Calculated properties

## β-indium(II) selenide, substitutional Au impurity at the In site (Au$_\text{In}$), substitution level 1/16
r²SCAN+D3(BJ) results
remark: doubtful
energy of substitution: 2.22 eV

## TaSn4S5Se5 in Cm, sheet, 2 layers
r²SCAN+D3(BJ) results
cleaving energy: 0.32 J/m^2

## AgCu in #129, (101) surface, 8.3 Å thin film
HISS results
remark: doubtful: it includes the strain energy of another functional's geometry
specific surface energy: 1.11 J/m^2

## fcc gold, substitutional Hf atom (Hf$_\text{Au}$), substitution level 1/27
r²SCAN+SOC results
DOS near E$_F$ (about ±0.4 eV): 0.354 states/eV per atom

## Cd$_4$SSe$_3$ in #25
SOGGA results
calculated max. energy gap near E$_F$: 0.540 eV
calculated electronic gap between occupied and empty levels: 0.540 eV

## W2FeLiO8 in C2/c, no. 15, nickel on the iron site, sublattice concentration 1/4
PBEsol+DMFT results
remark: not the ground state
largest paramagnetic-state d-shell local moment at long times: 4.658 μB
highest instantaneous on-site magnetic moment of the d electrons: 4.692 μB

## Al$_3$PAs$_2$ in #36, (010) surface, 10.3 Å thin film
PBEsol results
E$_{vac}$ − E$_{CBM}$: 3.96 eV

## Ba$_2$MnO$_3$ in #15, substitutional S impurity at the O site (S$_\text{O}$) (site 2 of 4), substitution level 1/12
PBEsol results
remark: not the ground state
calculated max. energy gap near E$_F$: 0.490 eV
calculated electronic gap between occupied and empty levels: 0.490 eV

## Ba$_2$MgAl$_2$As$_4$ in #12
SCAN+rVV10 results
remark: doubtful: it includes the strain energy of another functional's geometry
E$_f$: -0.95 eV atom⁻¹

## Cu$_2$SnTe$_3$ in #8, substitutional Si impurity at the Cu site (Si$_\text{Cu}$), substitution level 1/10
HSE06 results
energy of substitution: 2.54 eV

## TaWGe in #189
PET-OMat-S (machine-learned potential) results
G$_{VRH}$: 97.14 GPa
Young's modulus (Voigt–Reuss–Hill average): 254.3 GPa
elastic stiffness c11: 354.8 GPa
elastic stiffness c12: 175.5 GPa
elastic stiffness c13: 159.9 GPa
elastic stiffness c33: 305.1 GPa

## Cd$_3$In$_2$GeO$_8$ in #1, substitutional Sb impurity at the Cd site (Sb$_\text{Cd}$) (site 1 of 3), substitution level 1/6
HSE06 results
calculated max. energy gap near E$_F$: 1.533 eV
calculated electronic gap between occupied and empty levels: 0.000 eV

## InGa$_2$AlSe$_4$ in #156, substitutional Zn impurity at the Al site (Zn$_\text{Al}$) (next to 1 In and 3 Se), substitution level 1/6
LDA results
remark: doubtful: it includes the strain energy of another functional's geometry
energy of substitution: 0.77 eV

## Pd$_{12}$CuSn$_6$ in #148, neutral N interstitial defect (N$_\text{i}$), 38 atoms per supercell
r2SCAN results
DOS near E$_F$ (about ±0.4 eV): 0.344 states/eV per atom

## PtSbAs in #14, (001) surface, 6.3 Å thin film
TM results
work function: 4.87 eV

## In$_2$AuCoSb$_2$ in #166
r²SCAN+rVV10 results
atomic volume: 22.0 Å^3/atom

## LaYO4 in Cm, (010) surface, 7.9 Å film
HSE06 results
calculated band gap: 3.96 eV

## Cs$_2$InF$_5$ in #123, neutral In vacancy defect (v$_\text{In}$), 32 atoms per supercell
HSE06 results
avg. 1NN radial relaxation around the defect (+ outward, − inward): -0.092 angstrom
maximum host-atom displacement: 0.206 angstrom

## PtNi6AgAl8 in Cmmm, neutral Ni vacancy (site 3 of 3), 32-atom cell, from the pure elements
PET-OMat-S (machine-learned potential) results
defect formation energy: 1.26 eV

## Sc$_3$S$_4$ in #2
BEEF-vdW results
DOS near E$_F$ (about ±0.4 eV): 0.332 states/eV per atom

## Na2Pb2S3 in P-1, In substituting for Pb, 1 in 10
MS-B86bl results
calculated max. energy gap near E$_F$: 1.178 eV
calculated electronic gap between occupied and empty levels: 0.000 eV

## AgCuAu2Sn2 in Immm, (100) surface, 7.9 Å film
PBEsol results
specific surface energy: 0.84 J/m^2

## Al$_2$S$_2$Se in #12, sheet, 4 monolayers
rVV10 results
IP: 5.98 eV

## Mn$_3$Fe$_4$Co in #25
PBEsol results
remark: doubtful
E$_f$: -0.05 eV atom⁻¹

## Ta$_3$Nb$_3$Pt$_2$ in #155, neutral Pt on the Nb site (Pt$_\text{Nb}$), 32-atom simulation cell, with respect to the elemental phases
r2SCAN results
defect formation energy: -0.54 eV

## Sn4S5 in I4/m, neutral H interstitial, 36-atom cell
HISS results
DOS near E$_F$ (about ±0.4 eV): 0.289 states/eV per atom

## Ga$_2$Sn$_2$Bi in #127, (100) surface, 8.6 Å thin film
r2SCAN results
specific surface energy: 0.34 J/m^2

## KBaSb in F-43m
HSE06 results
calculated max. energy gap near E$_F$: 1.836 eV
calculated electronic gap between occupied and empty levels: 1.836 eV

## YRe$_4$Si$_2$ in #136, (001) surface, 10.3 Å thin film
HSE12s results
remark: doubtful: it includes the strain energy of another functional's geometry
specific surface energy: 3.10 J/m^2

## Y$_7$In$_2$Se$_3$ in #12
r2SCAN results
remark: doubtful: the cell and its end members may not have kept one structure
excess enthalpy over a mechanical mixture of R$\bar{3}$m In$_3$Se and R$\bar{3}$m Y$_3$Se: -315.2 meV atom⁻¹

## Ti2PtNiGe2 in Pm, neutral Ti vacancy (site 8 of 8), 48-atom cell, from the pure elements
HSE06 results
remark: doubtful: it includes the strain energy of another functional's geometry
defect formation energy: 5.30 eV

## Ba$_2$PtSi in #38, substitutional Al impurity at the Si site (Al$_\text{Si}$), substitution level 1/8
HSE06 results
DOS near E$_F$ (about ±0.4 eV): 0.472 states/eV per atom